Calculated properties

Task: estimate the HSE03 result for Mg3La3AuIn2(10-10) [P-62m] (slab thickness = 6.6 Å).
Answer: work function 2.7 eV

Task: estimate the r²SCAN+rVV10 result for Sn2TeSe6 [C2/m] (remark: doubtful: it includes the strain energy of another functional's geometry).
Answer: enthalpy of formation -0.3 eV/atom

Q: What does LAK give for KTl2AgH4 [Imm2] (remark: doubtful: it includes the strain energy of another functional's geometry)?
A: The enthalpy of formation is 0.1 eV/atom.

Task: estimate the HSE06 result for N substituting for O (2-fold site) in SbTaO4 [Pnna] (6.25% N) (remark: doubtful: two programs disagree under PBEsol).
Answer: b lattice parameter 11.98 Å

Q: What does HSE06 give for the (100) surface of GaAl4AsSb4 [Imm2] (6.4 Å film)?
A: The calculated lowest direct band-gap energy E_dir is 0.837 eV.

Task: estimate the PBEsol result for a Sb dopant on a S site (SbS) (3-fold site) in LaCuS2 [P2_1/c] (1-in-16 replacement).
Answer: calculated widest gap in the density of states around EF 0.834 eV and calculated E_LUMO − E_HOMO 0.000 eV

Q: What does PBEsol give for a F dopant on a C site (FC) (site 1 of 8) in 24R-carborundum (dopant: F, 4.17%) (remark: doubtful)?
A: The total spin magnetic moment of the cell is 0.245 Bohr magnetons and the largest atomic spin magnetic moment is 0.016 Bohr magnetons.

Task: estimate the HSE06 result for CaAg2SiSe4 [I222].
Answer: volume 25 Å³ per atom

Q: What does r2SCAN give for MgSc2Hf(10-10) [R-3m] (slab thickness = 4.6 Å)?
A: The surface energy per unit area is 1.4 J m-2.

Task: estimate the vdW-DF3-opt1 result for S substituting for P in Na3Sr3P2Sb [P31m] (1 in 6).
Answer: calculated widest gap in the density of states around EF 0.874 eV and calculated E_LUMO − E_HOMO 0.000 eV

Task: estimate the LDA (VWN) result for Ti2Ru3Al(101) [P4/mmm] (slab thickness = 8.6 Å).
Answer: calculated band gap Eg 0.0 eV

Task: estimate the LDA result for a neutral F interstitial in Bi3SbSe3Te3 [Cm] (30-atom cell, from the pure elements) (remark: doubtful: it includes the strain energy of another functional's geometry).
Answer: E_form -2.0 eV